Calculated properties

formula	symmetry	theory	calculated density [g/cm3]	formation energy ΔE_cp relative to the most competing phases [meV per atom]	energy of cohesion [eV per atom]
BaSr(CO3)2	R-3c	r²SCAN	3.69	55	6.01